Calculated properties

rutile stannic oxide, complex of a substitutional N impurity at the O site and a substitutional N impurity at the O site, charge +2, spin 1, about C1 symmetry, nucleus: Sn with 6 O at 2.04 to 2.07 Å, 4.58 Å from the atom with the most spin
functional: PBEsol on HSE06 geometries
remark: the isotropic part lacks core polarization
isotropic ¹¹⁹Sn hyperfine coupling constant A_iso: 12.8 MHz
anisotropic ¹¹⁹Sn hyperfine coupling constant b (A∥ = a + 2b): 0.47 MHz

β-gallia, complex of a substitutional Ca impurity at the Ga site and a substitutional Sn impurity at the Ga site, charge +1, spin 1/2, on the Ga site with 6 O at a mean 2.00 Å and the Ga site with 6 O at a mean 2.00 Å, about C1 symmetry, nucleus: Sn with 6 O at 2.02 to 2.10 Å, part of the defect, 5.03 Å from the atom with the most spin
functional: PBEsol on HSE06 geometries
remark: the isotropic part lacks core polarization
isotropic ¹¹⁹Sn hyperfine coupling constant A_iso: 5.18 MHz
anisotropic ¹¹⁹Sn hyperfine coupling constant b (A∥ = a + 2b): -0.17 MHz

monoclinic HfO2 in P21/c, Sn on Hf's site next to Sn on Hf's site, charge -1, spin 1/2, about C1 symmetry, nucleus: Sn with 6 O at 2.06 to 2.43 Å, part of the defect and with the most spin
functional: PBEsol on HSE06 geometries
remark: this charge is never the stable one; the isotropic part lacks core polarization
isotropic ¹¹⁹Sn hyperfine coupling constant A_iso: -21643 MHz
anisotropic ¹¹⁹Sn hyperfine coupling constant b (A∥ = a + 2b): -61.8 MHz

diamond cubic Si in Fd-3m, Sn on Si's site next to Te on Si's site, charge +1, spin 1/2, about C3v symmetry, nucleus: Sn with 3 Si at 2.51 to 2.52 Å and 1 Te at 2.83 Å, part of the defect, 4.35 Å from the atom with the most spin
functional: PBEsol on HSE06 geometries
remark: probably depends on the cell's size; the isotropic part lacks core polarization
isotropic ¹¹⁹Sn hyperfine coupling constant A_iso: -9.66 MHz
anisotropic ¹¹⁹Sn hyperfine coupling constant b (A∥ = a + 2b): -30.8 MHz